Calculated properties

We ran r²SCAN+rVV10 on the (001) surface of ordered RbAgTe0.5S0.5 (space group #51) and found that its semilocal ionisation energy is 1.98 eV and its semilocal electron affinity is 0.81 eV.
We ran r²SCAN+rVV10 on the (001) surface of silver hafnium fluoride (AgHfF7) (space group #4) (atoms: as cut) (remark: from the mean of two faces 2.1 eV apart) and found that its semilocal ionisation energy is 9.51 eV and its semilocal electron affinity is 8.30 eV.
We ran r²SCAN+rVV10 on the (0001) surface of lithium lutetium silver oxide (LiLu2AgO4) (space group #164) (against: InP) and found that its semilocal ionisation energy is 4.15 eV and its semilocal electron affinity is 1.07 eV.
We ran r²SCAN+rVV10 on the (001) surface of Ag2WS4 (space group I-42m) (against: water) and found that its semilocal ionisation energy is 5.85 eV and its semilocal electron affinity is 4.44 eV.